DFT results

| Formula | Space group | Case | Method | Result | observed |
|---|---|---|---|---|---|
| CaF2 | Fm-3m | Si substituting for Ca, 1 in 8 | HSEsol | calculated largest eigenvalue gap in the neighborhood of the Fermi level 6.042 eV; calculated energy gap between occupied and unoccupied states 6.042 eV | undoped CaF2 (Fm-3m): band gap 12.0 eV (298 K) |
| cubic Co | Fm-3m | (110) facet, 8.7 Å film | r2SCAN | density of states within about 0.2 eV of the Fermi energy 0.884 states/eV per atom; spin polarization near the Fermi level -69.30 %; maximum site-projected spin moment 2.073 μB | - |
| β-Si3N4 | - | (0001) facet, 4.4 Å film | PBEsol+D3 | electron affinity (EA) 4.73 eV | Si3N4 (amorphous): electron affinity 2.1 eV |
| AuCuSn2 | R3 | - | SCAN | density of states within about 0.4 eV of the Fermi energy 0.337 states/eV per atom | - |
| tetragonal Ni1 Ru1 Si4 | P4/mmm | - | PBE | density of states within about 0.4 eV of the Fermi energy 0.354 states/eV per atom | - |
| monoclinic As3 I3 Te2 W4 | Pm | - | PBE+D3(BJ) | E_form 0.11 eV atom⁻¹ | - |
| orthorhombic Ge1 Pb1 S1 Se1 | Pmn2_1 | (010) facet, 11.5 Å film | HSE06@PBE | calculated Eg^dir 1.163 eV | - |
| WS2 | - | V substituting for W in a sheet, 1 in 12 | PBE | substitution energy 0.04 eV | - |